Relaxed structures from a DFT study of these cases:
- tetrakis(dimethylamido)hafnium adsorbed on a full inhibitor layer of (dimethylamino)dimethyl(3,3,3-trifluoropropyl)silane (bound by SiMe2(C2H4CF3)(NMe2) → SiC6H13NF3* + CH3*; 1.3 per nm²) on bare W(110)
- the reaction Hf(NMe2)4 → C8H23HfN4* + H* (by C-H scission; Hf(NMe2)4 = tetrakis(dimethylamido)hafnium) at a full inhibitor layer of (dimethylamino)dimethyl(3,3,3-trifluoropropyl)silane (bound by SiMe2(C2H4CF3)(NMe2) → SiC6H13NF3* + CH3*; 1.3 per nm²) on bare W(110)
- the reaction Hf(NMe2)4 → Hf(NMe2)3* + NMe2* (Hf(NMe2)4 = tetrakis(dimethylamido)hafnium) at a full inhibitor layer of (dimethylamino)dimethyl(3,3,3-trifluoropropyl)silane (bound by SiMe2(C2H4CF3)(NMe2) → SiC6H13NF3* + CH3*; 1.3 per nm²) on bare W(110)
- the reaction [C6H13F3NSi]* + Hf(NMe2)4 → NMe2* + [C6H13F3NSi]Hf(NMe2)3* (Hf(NMe2)4 = tetrakis(dimethylamido)hafnium) at a full inhibitor layer of (dimethylamino)dimethyl(3,3,3-trifluoropropyl)silane (bound by SiMe2(C2H4CF3)(NMe2) → SiC6H13NF3* + CH3*; 1.3 per nm²) on bare W(110)
- tetrakis(dimethylamido)hafnium adsorbed on a full inhibitor layer of (dimethylamino)dimethyl(3,3,3-trifluoropropyl)silane (bound by SiMe2(C2H4CF3)(NMe2) → SiC6H13NF3* + CH3*; 1.3 per nm²), less one molecule per cell, on bare W(110)
- the reaction Hf(NMe2)4 → C8H23HfN4* + H* (by C-H scission; Hf(NMe2)4 = tetrakis(dimethylamido)hafnium) at a full inhibitor layer of (dimethylamino)dimethyl(3,3,3-trifluoropropyl)silane (bound by SiMe2(C2H4CF3)(NMe2) → SiC6H13NF3* + CH3*; 1.3 per nm²), less one molecule per cell, on bare W(110)

They can include metastable forms and reference structures, such as a clean host or a free molecule. Learned potentials proposed many of the starting structures, and made any amorphous part.

A slab (C22F6H56HfN6Si2W84), relaxed in r2SCAN+rVV10 with the first 42 atoms held:
177
Lattice="12.9382 0 0 -5.9863 11.47 0 0 0 30" pbc="T T F"
W 3.862 0.273 6
W 11.586 0.819 6
W 6.373 1.365 6
W 1.159 1.912 6
W 8.883 2.458 6
W 3.669 3.004 6
W -1.545 3.55 6
W 6.179 4.096 6
W 0.965 4.643 6
W 8.69 5.189 6
W 3.476 5.735 6
W -1.738 6.281 6
W 5.986 6.827 6
W 0.772 7.374 6
W 8.497 7.92 6
W 3.283 8.466 6
W -1.931 9.012 6
W 5.793 9.558 6
W 0.579 10.104 6
W -4.635 10.651 6
W 3.09 11.197 6
W 0 0 8.235
W 7.724 0.546 8.235
W 2.51 1.092 8.235
W 10.235 1.639 8.235
W 5.021 2.185 8.235
W -0.193 2.731 8.235
W 7.531 3.277 8.235
W 2.317 3.823 8.235
W 10.042 4.37 8.235
W 4.828 4.916 8.235
W -0.386 5.462 8.235
W 7.338 6.008 8.235
W 2.124 6.554 8.235
W -3.09 7.101 8.235
W 4.635 7.647 8.235
W -0.579 8.193 8.235
W 7.145 8.739 8.235
W 1.931 9.285 8.235
W -3.283 9.832 8.235
W 4.441 10.378 8.235
W -0.772 10.924 8.235
W 3.864 0.263 10.477
W 11.574 0.825 10.464
W 6.383 1.38 10.475
W 1.158 1.907 10.475
W 8.895 2.464 10.471
W 3.664 2.999 10.462
W -1.532 3.551 10.459
W 6.186 4.098 10.47
W 0.966 4.653 10.477
W 8.677 5.171 10.486
W 3.486 5.725 10.459
W -1.734 6.287 10.48
W 5.985 6.833 10.475
W 0.778 7.387 10.488
W 8.508 7.917 10.46
W 3.285 8.461 10.49
W -1.935 9.011 10.468
W 5.792 9.567 10.468
W 0.569 10.088 10.486
W -4.634 10.651 10.474
W 3.082 11.191 10.462
W 7.736 0.534 12.585
W 10.253 1.613 12.614
W 4.994 2.17 12.603
W -0.203 2.751 12.641
W 2.304 3.828 12.629
W 4.797 4.918 12.602
W -0.4 5.466 12.626
W -3.122 7.107 12.61
W 7.124 8.737 12.621
W 4.516 10.383 12.633
W -0.774 10.946 12.618
W 0.047 0.04 12.66
W 2.519 1.111 12.664
W 10.017 4.376 12.675
W 7.311 5.991 12.665
W 2.116 6.567 12.7
W 4.626 7.621 12.653
W -0.612 8.205 12.748
W 1.943 9.294 12.722
W -3.34 9.838 12.659
W 7.518 3.251 12.78
C 5.434 8.921 14.325
C -4.248 11.332 14.377
H 2.41 10.266 14.594
H 6.481 8.932 14.73
H 4.987 9.87 14.726
H -3.804 10.366 14.748
Si 1.333 7.777 14.847
H -5.306 11.296 14.764
Si 8.613 4.509 14.881
H 6.983 6.552 14.9
H 4.931 8.089 14.868
H 2.211 0.662 14.986
H 0.251 2.372 15.002
N 7.358 3.133 15.037
N -0.49 8.066 15.03
H -0.803 5.985 15.237
H 8.799 1.594 15.275
H 5.679 4.406 15.253
C 2.11 9.474 15.333
H -0.509 10.169 15.297
H 7.105 1.076 15.378
H 5.332 2.674 15.396
H -2.255 6.979 15.417
H 2.634 3.13 15.48
C 7.813 1.874 15.648
C 6.059 3.46 15.642
C 7.703 6.032 15.565
C -1.184 6.928 15.646
H -2.024 9.342 15.681
C -0.935 9.268 15.747
H 8.443 6.786 15.84
H 3.044 9.246 15.853
H -2.146 4.663 16.024
H 3.484 5.629 16.042
H 1.445 9.999 16.02
C 0.094 2.406 16.113
H 10.162 3.054 16.132
C 9.884 4.104 16.247
H -0.678 1.667 16.342
H -0.3 3.407 16.332
H 3.891 7.313 16.283
H 7.852 8.912 16.366
H 4.197 0.826 16.517
C 2.303 3.162 16.539
H 7.121 5.768 16.455
C 1.765 6.872 16.488
H 1.153 5.976 16.597
C 3.236 6.512 16.636
H 7.846 1.953 16.743
H 6.142 3.526 16.736
H 1.892 4.162 16.717
H -1.044 6.925 16.735
N 1.314 2.148 16.818
H -0.649 9.219 16.807
H 5.745 10.422 16.754
H 3.192 3.044 17.168
H 1.466 7.565 17.286
C 8.082 9.151 17.417
H -0.603 11.358 17.436
C 4.634 0.689 17.514
H -3.772 9.088 17.54
C 9.45 4.388 17.682
H 5.184 1.609 17.767
H 9.244 5.45 17.842
N -5.331 10.46 17.789
C 6.159 10.555 17.767
H 8.546 3.839 17.962
H 7.62 8.36 18.03
H 11.812 0.065 18.131
F 4.938 5.81 18.115
C 3.663 6.273 18.058
Hf 1.63 0.712 18.248
H 5.695 9.796 18.414
N 3.626 0.38 18.504
F -1.269 4.675 18.463
F 10.815 2.686 18.618
C 10.514 4.004 18.675
F 2.898 5.377 18.711
F 3.635 7.41 18.787
H 1.367 3.344 19.619
H -1.091 10.7 19.745
C 4.231 0.106 19.794
F 10.141 4.262 19.944
N 0.856 1.338 20.014
H 4.834 0.955 20.151
C 0.894 2.737 20.397
H -2.522 11.376 20.545
H -0.116 3.14 20.557
H 7.09 10.953 20.686
C 0.172 0.529 21
H 12.075 0.872 21.152
H 1.46 2.884 21.328
H 0.674 0.572 21.978

A slab (C22F6H56HfN6Si2W84), relaxed in r2SCAN+rVV10 with the first 42 atoms held:
177
Lattice="12.9382 0 0 -5.9863 11.47 0 0 0 30" pbc="T T F"
W 3.862 0.273 6
W 11.586 0.819 6
W 6.373 1.365 6
W 1.159 1.912 6
W 8.883 2.458 6
W 3.669 3.004 6
W -1.545 3.55 6
W 6.179 4.096 6
W 0.965 4.643 6
W 8.69 5.189 6
W 3.476 5.735 6
W -1.738 6.281 6
W 5.986 6.827 6
W 0.772 7.374 6
W 8.497 7.92 6
W 3.283 8.466 6
W -1.931 9.012 6
W 5.793 9.558 6
W 0.579 10.104 6
W -4.635 10.651 6
W 3.09 11.197 6
W 0 0 8.235
W 7.724 0.546 8.235
W 2.51 1.092 8.235
W 10.235 1.639 8.235
W 5.021 2.185 8.235
W -0.193 2.731 8.235
W 7.531 3.277 8.235
W 2.317 3.823 8.235
W 10.042 4.37 8.235
W 4.828 4.916 8.235
W -0.386 5.462 8.235
W 7.338 6.008 8.235
W 2.124 6.554 8.235
W -3.09 7.101 8.235
W 4.635 7.647 8.235
W -0.579 8.193 8.235
W 7.145 8.739 8.235
W 1.931 9.285 8.235
W -3.283 9.832 8.235
W 4.441 10.378 8.235
W -0.772 10.924 8.235
W 3.862 0.265 10.477
W 11.572 0.822 10.468
W 6.384 1.379 10.476
W 1.156 1.906 10.476
W 8.892 2.463 10.478
W 3.664 2.998 10.462
W -1.535 3.549 10.455
W 6.184 4.099 10.475
W 0.964 4.651 10.467
W 8.678 5.171 10.487
W 3.48 5.732 10.468
W -1.734 6.292 10.482
W 5.987 6.83 10.473
W 0.78 7.377 10.482
W 8.51 7.916 10.46
W 3.29 8.467 10.481
W -1.93 9.009 10.472
W 5.794 9.568 10.467
W 0.567 10.092 10.484
W -4.634 10.654 10.476
W 3.083 11.195 10.459
W 7.75 0.501 12.599
W 10.259 1.61 12.62
W 4.997 2.171 12.602
W -0.211 2.767 12.628
W 2.297 3.831 12.612
W 4.802 4.912 12.609
W -0.404 5.475 12.613
W -3.112 7.114 12.614
W 4.632 7.621 12.647
W 7.12 8.745 12.612
W 4.492 10.369 12.649
W -0.765 10.946 12.618
W 0.033 0.053 12.669
W 2.51 1.113 12.674
W 10.031 4.374 12.676
W 7.31 5.988 12.673
W 2.114 6.571 12.688
W 1.961 9.26 12.665
W -3.344 9.844 12.656
W 7.523 3.243 12.783
W -0.607 8.205 12.778
C 5.458 8.912 14.338
C -4.263 11.313 14.376
H 6.518 8.934 14.717
H -3.843 10.32 14.714
H -5.331 11.277 14.746
H 6.899 6.567 14.8
H 5.009 9.85 14.752
Si 8.621 4.571 14.861
Si 1.311 7.961 14.905
H 4.976 8.083 14.901
H 2.193 0.594 15.035
N 7.413 3.156 15.041
N -0.507 8.251 15.061
H -0.319 10.358 15.227
H 8.938 1.705 15.269
H 5.664 4.328 15.282
H 7.28 1.086 15.38
H 5.431 2.579 15.438
H -0.954 6.217 15.359
C 7.633 6.081 15.48
H -2.339 7.301 15.475
H -1.947 9.713 15.534
H 2.086 10.325 15.528
C 7.941 1.925 15.646
H 3.131 2.488 15.716
C 6.109 3.411 15.669
H 1.104 5.563 15.697
C -1.276 7.192 15.724
C -0.88 9.534 15.683
H 0.684 3.158 15.825
H 3.802 6.737 15.78
H 8.331 6.869 15.768
H 4.427 11.348 15.923
H -2.148 4.819 16.033
H 3.322 5.074 15.955
C 2.119 9.325 15.96
H 11.353 1.345 16.148
C 1.636 6.445 16.05
H 3.168 9.07 16.112
H 10.16 3.219 16.248
C 9.879 4.274 16.275
C 3.103 6.084 16.311
H 7.032 5.8 16.351
C 10.909 0.5 16.684
H 7.974 2.006 16.741
C 3.068 2.17 16.773
H 6.207 3.488 16.761
H -1.157 7.236 16.815
H 7.885 9.18 16.77
H -0.669 9.521 16.76
H 3.717 1.298 16.898
C 0.793 2.944 16.904
H 1.643 9.346 16.946
H 1.156 6.743 16.993
H -3.394 8.614 17.012
N 1.716 1.851 17.148
H 5.102 9.292 17.247
H 10.116 0.883 17.346
H -0.209 2.702 17.289
H 3.479 2.991 17.382
H 1.104 3.867 17.411
N 5.925 11.242 17.42
C -4.293 8.98 17.532
C 9.398 4.66 17.672
H 9.165 5.726 17.74
C 3.5 6.145 17.756
F 4.804 5.807 17.916
H 8.497 4.115 17.967
C 5.377 10.034 18.011
Hf 0.794 0.36 18.156
H 8.274 8.15 18.157
F 3.356 7.382 18.28
N -4.013 10.166 18.312
F -1.35 5.048 18.495
F 2.787 5.312 18.542
H 4.474 10.237 18.607
C 10.432 4.387 18.733
H 6.106 9.548 18.671
F 10.747 3.075 18.818
H -2.047 9.619 18.872
C -3.009 9.909 19.323
H 1.804 2.823 19.786
H -2.84 10.8 19.931
N 0.566 1.142 20.016
F 10.01 4.766 19.955
H -3.307 9.092 19.997
C 1.12 2.384 20.515
H 6.161 11.1 20.577
H 0.331 3.121 20.726
C 12.574 0.561 20.963
H 11.737 1.241 21.181
H 1.677 2.228 21.451
H 0.127 0.325 21.919

A slab (C14F6H32N2Si2W84), relaxed in r2SCAN+rVV10 with the first 42 atoms held:
140
Lattice="12.9382 0 0 -5.9863 11.47 0 0 0 27.5" pbc="T T F"
W 3.862 0.273 6
W 11.586 0.819 6
W 6.373 1.365 6
W 1.159 1.912 6
W 8.883 2.458 6
W 3.669 3.004 6
W -1.545 3.55 6
W 6.179 4.096 6
W 0.965 4.643 6
W 8.69 5.189 6
W 3.476 5.735 6
W -1.738 6.281 6
W 5.986 6.827 6
W 0.772 7.374 6
W 8.497 7.92 6
W 3.283 8.466 6
W -1.931 9.012 6
W 5.793 9.558 6
W 0.579 10.104 6
W -4.635 10.651 6
W 3.09 11.197 6
W 0 0 8.235
W 7.724 0.546 8.235
W 2.51 1.092 8.235
W 10.235 1.639 8.235
W 5.021 2.185 8.235
W -0.193 2.731 8.235
W 7.531 3.277 8.235
W 2.317 3.823 8.235
W 10.042 4.37 8.235
W 4.828 4.916 8.235
W -0.386 5.462 8.235
W 7.338 6.008 8.235
W 2.124 6.554 8.235
W -3.09 7.101 8.235
W 4.635 7.647 8.235
W -0.579 8.193 8.235
W 7.145 8.739 8.235
W 1.931 9.285 8.235
W -3.283 9.832 8.235
W 4.441 10.378 8.235
W -0.772 10.924 8.235
W 3.86 0.265 10.474
W 11.573 0.82 10.47
W 6.384 1.379 10.473
W 1.154 1.906 10.472
W 8.891 2.463 10.477
W 3.664 2.999 10.462
W -1.536 3.549 10.451
W 6.182 4.1 10.475
W 0.967 4.655 10.469
W 8.678 5.173 10.487
W 3.479 5.737 10.476
W -1.733 6.293 10.482
W 5.99 6.828 10.476
W 0.782 7.381 10.487
W 8.509 7.918 10.463
W 3.292 8.459 10.477
W -1.931 9.008 10.474
W 5.794 9.566 10.47
W 0.562 10.095 10.473
W -4.636 10.653 10.479
W 3.084 11.197 10.458
W 7.752 0.498 12.605
W 10.26 1.61 12.614
W 5.001 2.165 12.6
W -0.209 2.768 12.622
W 2.305 3.808 12.595
W 4.825 4.902 12.612
W -0.423 5.468 12.597
W -3.114 7.12 12.618
W 4.636 7.618 12.645
W 7.121 8.743 12.625
W 1.953 9.269 12.645
W -0.762 10.942 12.608
W 0.033 0.051 12.673
W 2.514 1.111 12.667
W 10.027 4.376 12.671
W 7.314 5.985 12.675
W 2.125 6.566 12.745
W -3.346 9.848 12.663
W 4.486 10.366 12.657
W 7.531 3.238 12.778
W -0.613 8.203 12.776
C 5.432 8.905 14.353
C -4.242 11.353 14.401
H 1.917 5.549 14.66
H 6.492 8.93 14.73
H -3.825 10.367 14.748
H 4.978 9.851 14.755
H -5.306 11.338 14.768
Si 8.618 4.523 14.868
H 6.93 6.523 14.898
Si 1.375 8.13 14.864
H 4.947 8.083 14.92
H 2.24 0.655 15.021
N 7.436 3.087 15.033
N -0.457 8.272 15.073
H 8.996 1.661 15.245
H -0.356 10.389 15.194
H 7.349 1.004 15.299
H 5.681 4.237 15.305
H 5.45 2.488 15.422
H -0.911 6.235 15.355
C 1.85 6.351 15.45
C 7.985 1.849 15.607
C 7.654 6.012 15.564
H -1.941 9.678 15.57
C 6.132 3.314 15.67
H 4 6.235 15.677
H -2.247 7.338 15.654
C -0.863 9.55 15.686
C -1.167 7.203 15.784
H 8.364 6.781 15.877
H -2.147 4.828 16.005
H 0.983 5.995 16.015
H 10.307 3.168 16.072
H 1.858 10.276 16.072
C 9.936 4.185 16.21
C 2.11 9.227 16.225
H 3.198 9.154 16.212
F 3.064 3.841 16.254
C 3.104 6.216 16.307
H 7.062 5.7 16.432
H 7.996 1.89 16.704
H 6.231 3.364 16.761
H -0.609 9.572 16.753
H -0.93 7.21 16.857
C 3.125 4.917 17.067
H 3.194 7.009 17.052
H 1.755 8.921 17.216
C 9.468 4.398 17.648
F 4.261 4.796 17.794
H 9.219 5.444 17.841
H 8.582 3.806 17.892
F 2.096 4.813 17.93
F -1.264 4.703 18.458
F 10.84 2.704 18.573
C 10.527 4.014 18.646
F 10.13 4.253 19.913

A slab (C14F6H32N2Si2W84), relaxed in r2SCAN+rVV10 with the first 42 atoms held:
140
Lattice="12.9382 0 0 -5.9863 11.47 0 0 0 27.5" pbc="T T F"
W 3.862 0.273 6
W 11.586 0.819 6
W 6.373 1.365 6
W 1.159 1.912 6
W 8.883 2.458 6
W 3.669 3.004 6
W -1.545 3.55 6
W 6.179 4.096 6
W 0.965 4.643 6
W 8.69 5.189 6
W 3.476 5.735 6
W -1.738 6.281 6
W 5.986 6.827 6
W 0.772 7.374 6
W 8.497 7.92 6
W 3.283 8.466 6
W -1.931 9.012 6
W 5.793 9.558 6
W 0.579 10.104 6
W -4.635 10.651 6
W 3.09 11.197 6
W 0 0 8.235
W 7.724 0.546 8.235
W 2.51 1.092 8.235
W 10.235 1.639 8.235
W 5.021 2.185 8.235
W -0.193 2.731 8.235
W 7.531 3.277 8.235
W 2.317 3.823 8.235
W 10.042 4.37 8.235
W 4.828 4.916 8.235
W -0.386 5.462 8.235
W 7.338 6.008 8.235
W 2.124 6.554 8.235
W -3.09 7.101 8.235
W 4.635 7.647 8.235
W -0.579 8.193 8.235
W 7.145 8.739 8.235
W 1.931 9.285 8.235
W -3.283 9.832 8.235
W 4.441 10.378 8.235
W -0.772 10.924 8.235
W 3.86 0.265 10.474
W 11.573 0.82 10.471
W 6.384 1.38 10.473
W 1.154 1.905 10.472
W 8.89 2.462 10.477
W 3.664 2.999 10.462
W -1.536 3.549 10.451
W 6.181 4.1 10.474
W 0.967 4.656 10.469
W 8.678 5.173 10.487
W 3.479 5.737 10.476
W -1.733 6.294 10.482
W 5.99 6.829 10.476
W 0.782 7.381 10.486
W 8.51 7.918 10.464
W 3.292 8.458 10.478
W -1.931 9.008 10.474
W 5.794 9.566 10.47
W 0.563 10.095 10.474
W -4.636 10.653 10.48
W 3.084 11.196 10.457
W 7.751 0.497 12.605
W 10.261 1.609 12.614
W 5.002 2.165 12.599
W -0.21 2.768 12.624
W 2.304 3.806 12.593
W 4.828 4.902 12.612
W -0.422 5.468 12.597
W -3.115 7.121 12.617
W 4.636 7.616 12.645
W 7.121 8.743 12.626
W 1.955 9.27 12.647
W -0.762 10.943 12.608
W 0.034 0.052 12.674
W 2.515 1.111 12.669
W 10.029 4.375 12.669
W 7.313 5.984 12.672
W 2.126 6.566 12.75
W -3.347 9.849 12.664
W 4.486 10.366 12.658
W 7.533 3.238 12.779
W -0.613 8.203 12.776
C 5.428 8.904 14.353
C -4.243 11.355 14.403
H 1.929 5.554 14.615
H 6.486 8.927 14.734
H -3.829 10.367 14.749
H 4.971 9.849 14.754
H -5.309 11.34 14.768
Si 8.626 4.512 14.87
H 6.922 6.485 14.933
Si 1.371 8.142 14.866
H 4.938 8.081 14.917
H 2.236 0.655 15.027
N 7.44 3.079 15.036
N -0.46 8.279 15.073
H 8.989 1.641 15.243
H -0.359 10.397 15.192
H 7.337 0.996 15.295
H 5.696 4.242 15.315
H 5.448 2.494 15.42
H -0.927 6.244 15.352
C 1.848 6.35 15.418
C 7.98 1.836 15.605
C 7.671 5.996 15.586
H -1.945 9.687 15.561
C 6.137 3.313 15.674
H 3.995 6.225 15.682
H -2.248 7.357 15.679
C -0.868 9.559 15.683
C -1.167 7.212 15.791
H 8.379 6.778 15.869
H 10.328 3.14 16.036
H -2.12 4.798 15.976
H 0.975 5.977 15.961
H 1.831 10.258 16.131
F 3.055 3.826 16.214
C 9.963 4.157 16.189
H 3.18 9.144 16.249
C 3.087 6.201 16.294
C 2.091 9.208 16.259
H 7.111 5.686 16.475
H 7.991 1.873 16.702
H 6.236 3.355 16.766
H -0.62 9.582 16.751
H -0.913 7.213 16.86
C 3.089 4.894 17.041
H 3.165 6.986 17.049
H 1.735 8.874 17.241
C 9.518 4.359 17.635
F 4.203 4.768 17.8
H 9.28 5.405 17.842
H 8.629 3.772 17.883
F 2.034 4.778 17.87
F -1.205 4.637 18.431
F 10.889 2.643 18.521
C 10.584 3.953 18.617
F 10.198 4.173 19.891

A slab (C22F6H56HfN6Si2W84), relaxed in r2SCAN+rVV10 with the first 42 atoms held:
177
Lattice="12.9382 0 0 -5.9863 11.47 0 0 0 30" pbc="T T F"
W 3.862 0.273 6
W 11.586 0.819 6
W 6.373 1.365 6
W 1.159 1.912 6
W 8.883 2.458 6
W 3.669 3.004 6
W -1.545 3.55 6
W 6.179 4.096 6
W 0.965 4.643 6
W 8.69 5.189 6
W 3.476 5.735 6
W -1.738 6.281 6
W 5.986 6.827 6
W 0.772 7.374 6
W 8.497 7.92 6
W 3.283 8.466 6
W -1.931 9.012 6
W 5.793 9.558 6
W 0.579 10.104 6
W -4.635 10.651 6
W 3.09 11.197 6
W 0 0 8.235
W 7.724 0.546 8.235
W 2.51 1.092 8.235
W 10.235 1.639 8.235
W 5.021 2.185 8.235
W -0.193 2.731 8.235
W 7.531 3.277 8.235
W 2.317 3.823 8.235
W 10.042 4.37 8.235
W 4.828 4.916 8.235
W -0.386 5.462 8.235
W 7.338 6.008 8.235
W 2.124 6.554 8.235
W -3.09 7.101 8.235
W 4.635 7.647 8.235
W -0.579 8.193 8.235
W 7.145 8.739 8.235
W 1.931 9.285 8.235
W -3.283 9.832 8.235
W 4.441 10.378 8.235
W -0.772 10.924 8.235
W 3.869 0.255 10.474
W 11.579 0.83 10.467
W 6.381 1.378 10.471
W 1.165 1.903 10.473
W 8.894 2.465 10.467
W 3.67 2.998 10.453
W -1.531 3.559 10.466
W 6.193 4.103 10.466
W 0.961 4.641 10.486
W 8.685 5.174 10.488
W 3.479 5.722 10.455
W -1.733 6.292 10.497
W 5.983 6.838 10.462
W 0.771 7.372 10.504
W 8.506 7.915 10.463
W 3.283 8.464 10.486
W -1.935 9.003 10.476
W 5.789 9.573 10.466
W 0.568 10.082 10.489
W -4.636 10.648 10.467
W 3.078 11.191 10.458
W 7.743 0.526 12.582
W 2.529 1.098 12.632
W 10.225 1.613 12.615
W 5.023 2.162 12.592
W 4.812 4.923 12.576
W -3.131 7.116 12.634
W 4.613 7.622 12.642
W 7.107 8.761 12.612
W -3.363 9.839 12.649
W 4.501 10.369 12.625
W -0.764 10.936 12.615
W 0.046 0.052 12.699
W -0.229 2.78 12.691
W 2.352 3.832 12.652
W 9.98 4.402 12.673
W -0.364 5.444 12.73
W 7.29 6.01 12.679
W 2.111 6.584 12.689
W 1.946 9.293 12.718
W 7.519 3.253 12.763
W -0.625 8.188 12.772
H 11.942 1.377 13.746
C 5.425 8.916 14.324
H 2.375 2.826 14.409
C -4.234 11.319 14.384
H 6.784 6.721 14.597
H 2.399 10.3 14.616
C -0.247 3.794 14.714
H -0.304 4.968 14.675
H 6.478 8.924 14.718
H 4.975 9.847 14.748
H -3.81 10.325 14.714
H 2.289 4.659 14.756
Si 8.516 4.661 14.82
Si 1.301 7.851 14.849
H 4.925 8.065 14.847
H -5.29 11.279 14.772
H 2.247 0.594 15.03
N 7.343 3.193 15.012
N -0.492 8.292 15.077
H -0.283 10.414 15.057
H 5.357 2.531 15.233
H -1.215 3.555 15.159
C 2.101 3.641 15.204
H 5.542 4.297 15.151
H 8.932 1.837 15.33
C 7.432 6.165 15.318
H 7.312 1.118 15.356
C 2.166 9.494 15.363
C 5.991 3.38 15.541
H -1.884 9.793 15.524
H -1.071 6.325 15.581
H -2.374 7.513 15.611
C -0.809 9.623 15.612
C 7.904 1.996 15.656
N 0.78 3.462 15.672
H 8.099 6.925 15.734
H 3.709 6.111 15.786
C -1.314 7.348 15.847
H 3.137 9.258 15.795
H 10.916 0.288 15.926
H 2.87 3.498 15.967
H 6.72 5.848 16.083
H 1.562 10.009 16.112
H 3.661 1.385 16.177
H 1.252 5.839 16.385
C 1.745 6.815 16.42
H 9.949 3.519 16.509
C 9.496 4.51 16.468
H -2.619 5.225 16.491
H 5.983 3.414 16.64
C 3.248 6.65 16.623
H 10.997 1.863 16.717
H 3.744 7.622 16.677
H -0.528 9.702 16.673
H 6.681 10.01 16.659
H 7.875 2.078 16.751
C 11.186 0.793 16.869
H -1.163 7.49 16.926
N 12.568 0.574 17.238
C 3.764 1.17 17.244
H 4.009 0.102 17.34
H 1.32 7.362 17.272
Hf 0.772 2.234 17.395
C 6.868 10.658 17.53
H 4.635 1.735 17.611
H 7.645 4.173 17.588
H 10.49 0.455 17.652
C 8.589 4.713 17.684
H 8.335 5.765 17.828
H -5.024 10.541 17.818
F 3.303 4.647 17.93
C 3.664 5.953 17.888
N 2.573 1.504 17.991
F 5.015 5.968 18.022
H 6.238 10.276 18.348
H 0.834 5.025 18.46
F 9.529 2.931 18.923
N 0.042 3.163 19.04
C 9.2 4.242 18.969
F 3.159 6.53 18.993
F 10.322 4.924 19.275
C 2.804 1.265 19.407
C 0.469 4.516 19.355
H 3.084 0.217 19.589
H 3.619 1.895 19.791
H -0.357 5.112 19.757
H 12.028 1.516 19.924
H 1.911 1.479 19.996
F 8.355 4.391 20.011
H 1.28 4.526 20.099
C -0.558 2.515 20.188
H -1.412 3.086 20.57
H 0.16 2.417 21.019
